atomic Cl adsorbed on Ru(0001), with a quarter layer of O in hcp hollows (2×2), 0.99 adsorbates per nm² by RPA@PBEsol//r2SCAN+rVV10 (remark: not checked against measurements) => adsorption energy (negative if bound) -2.94 eV
AlHMe2 adsorbed on fluorinated monoclinic HfO2(-111), with 18.3 F per nm², molecular adsorption, coverage 0.76 nm⁻² by HSE06-D3//r2SCAN+rVV10 (remark: not checked against measurements; counts from the monomer, though the vapour can be largely dimers; the surface is metastable, as it has a lower form; at best metastable, as a reacted form is lower in r2SCAN+rVV10; a bond of the surface opens) => adsorption energy (negative if bound) -1.88 eV
CH2CHCH2-precovered Ir(111) (2.9 CH2CHCH2 per nm²) with adsorbed H2, cell cross-section 1.03 nm^2 by rev-vdW-DF2 (remark: this method missed its lab check on clean surfaces) => adsorption energy E_ads (negative = bound) -0.09 eV, ΔE_ads relative to the clean surface (positive = weaker adsorption) -0.04 eV
ZrCp(NMe2)3 adsorbed on bare Si(100), with buckled dimers (p(2×2)), molecular adsorption, coverage 0.85 nm⁻² by ωB97M-V//r2SCAN+rVV10 (remark: the same calculation in r2SCAN+rVV10 missed its lab check; partly dissociated, with a bond stretched by over 18%) => adsorption energy (negative if bound) -4.00 eV
BCl3 on α-cristobalite SiO2(101) with 4.9 single silanols per nm², molecular adsorption, coverage 0.61 nm⁻² by ωB97M-V//r2SCAN+rVV10 (remark: the same calculation in r2SCAN+rVV10 missed its lab check) => adsorption energy (negative if bound) -0.71 eV
butanal adsorbed on bare monoclinic WO3(001), molecular adsorption, coverage 0.92 nm⁻² by HSE06-D3//r2SCAN+rVV10 => adsorption energy (negative if bound) -1.21 eV
WF6 adsorbed on bare NiSi(010), in the setting Pnma, whose b is the shortest axis, coverage 0.89 per nm², intact by rev-vdW-DF2 (remark: not checked against measurements; may include a relaxation of the slab itself; partly dissociated, with a bond stretched by over 18%; the thin slab distorts; the surface is metastable, as it has a lower form; at best metastable, as a reacted form is lower in r2SCAN+rVV10) => adsorption energy (negative if bound) -0.82 eV
GaBr3 adsorbed on bare Cu(111), coverage 1.14 per nm², intact by vdW-DF2 (remark: the same calculation in r2SCAN+rVV10 missed its lab check; counts from the monomer, though the vapour can be largely dimers; at best metastable, as a reacted form is lower in r2SCAN+rVV10) => adsorption energy (negative if bound) -1.30 eV
Si-terminated MoSi2(10-11) slab (hexagonal bulk structure) with C2H4 adsorbed by rev-vdW-DF2 (remark: this method missed its lab check) => adsorption energy E_ads (negative = bound) -1.44 eV, ΔE_f [CH4(g)/H2(g) reference] 0.91 eV
SiF4-adsorbed hydroxylated bixbyite Y2O3 (111) surface, 3.1 bridging OH groups/nm², molecular adsorption, coverage 0.52 nm⁻² by RPBE-D3//r2SCAN+rVV10 (remark: not checked against measurements) => adsorption energy (negative if bound) -1.78 eV
Al(CH3)2Cl* on Al-terminated θ-CuAl2(001) with 21.9 Cu* per nm² already present, cell cross-section 1.46 nm^2 by rev-vdW-DF2 (remark: this method missed its lab check on clean surfaces; the surface itself rearranges; the layer rearranges into a lower form than its reference; an adsorbed state may be short-lived; it may split as it lands; the layer has a lower arrangement that the search missed; the layer is metastable) => adsorption energy E_ads (negative = bound) -1.72 eV, ΔE_ads relative to the clean surface (positive = weaker adsorption) -0.39 eV
atomic Cl coadsorbed with a pre-existing I adlayer (5.2 atoms nm⁻²) on Si-terminated NbSi2(10-12), cell cross-section 1.53 nm^2 by optB88-vdW//rev-vdW-DF2 (remark: the same calculation in rev-vdW-DF2 missed its lab check on clean surfaces) => adsorption energy E_ads (negative = bound) -3.58 eV, ΔE_ads relative to the clean surface (positive = weaker adsorption) 0.09 eV
HCHO adspecies on the Si termination of C54 TiSi2(111) by optB88-vdW//rev-vdW-DF2 (remark: the same calculation in rev-vdW-DF2 missed its lab check) => adsorption energy E_ads (negative = bound) -1.53 eV, ΔE_f (vs. CH4(g), H2O(g), H2(g)) 0.73 eV
HNMe2 adsorbed on hydroxylated monoclinic ZrO2(-111), with 4.5 bridging OH per nm², molecular adsorption, coverage 0.75 nm⁻² by RPBE-D3//r2SCAN+rVV10 (remark: not checked against measurements) => adsorption energy (negative if bound) -1.24 eV
CH2CHCH2-precovered Mo(110) (2.7 CH2CHCH2 per nm²) with adsorbed NH3, cell cross-section 1.12 nm^2 by optB88-vdW//rev-vdW-DF2 (remark: the same calculation in rev-vdW-DF2 missed its lab check on clean surfaces) => adsorption energy E_ads (negative = bound) -0.87 eV, ΔE_ads relative to the clean surface (positive = weaker adsorption) 0.25 eV
acetic acid adsorbed on hydroxylated hexagonal La2O3(0001), with 10.0 OH per nm², coverage 0.83 per nm², intact by RPBE-D3//r2SCAN+rVV10 (remark: not checked against measurements; one of several forms of this termination; the surface is metastable, as it has a lower form; at best metastable, as a reacted form is lower in r2SCAN+rVV10; a bond of the surface opens) => adsorption energy (negative if bound) -0.37 eV
(3-dimethylaminopropyl)dimethylindium adsorbed on fluorinated bixbyite In2O3(111), with 10.1 F per nm², molecular adsorption, coverage 0.56 nm⁻² by rev-vdW-DF2//r2SCAN+rVV10 (remark: not checked against measurements; partly dissociated, with a bond stretched by over 18%; one of several forms of this termination; a bond of the surface opens) => adsorption energy (negative if bound) -2.17 eV
SiMe3(NMe2) adsorbed on bare CoSi2(111), ending in a Si-Co-Si trilayer, coverage 0.91 per nm², intact by vdW-DF2 (remark: not checked against measurements) => adsorption energy (negative if bound) -0.62 eV
CO adsorbed on bare θ-TaN(0001), ending in Ta, coverage 1.12 per nm², intact by vdW-DF2 (remark: the same calculation in r2SCAN+rVV10 missed its lab check; the surface is metastable, as it has a lower form) => adsorption energy (negative if bound) -2.14 eV
adsorbed HF on clean TaC(100), molecular adsorption, coverage 0.78 nm⁻² by rev-vdW-DF2 (remark: the same calculation in r2SCAN+rVV10 missed its lab check; at best metastable, as a reacted form is lower in r2SCAN+rVV10) => adsorption energy (negative if bound) -0.43 eV
SiH3(NEt2) adsorbed on hydroxylated α-Al2O3(0001), with 15.3 bridging OH per nm², molecular adsorption, coverage 0.73 nm⁻² by r2SCAN+rVV10 (remark: not checked against measurements) => adsorption energy (negative if bound) -0.74 eV
H2S/Ge(100)-p(2×2), clean surface with buckled dimers, molecular adsorption, coverage 0.78 nm⁻² by r2SCAN+rVV10 (remark: this method missed its lab check) => adsorption energy (negative if bound) -0.79 eV
Al(CH3)F2 adsorbed on Al/Ir-terminated IrAl(110) by r2SCAN+rVV10//rev-vdW-DF2 (remark: the same calculation in rev-vdW-DF2 missed its lab check) => adsorption energy E_ads (negative = bound) -2.31 eV, energy of formation from Al(s), CH4(g), HF(g) and H2(g) -4.34 eV
Mo(CO)6 adsorbed on monolayer WSe2 (freestanding), molecular adsorption, coverage 0.66 nm⁻² by ωB97M-V//r2SCAN+rVV10 (remark: not checked against measurements) => adsorption energy (negative if bound) -0.44 eV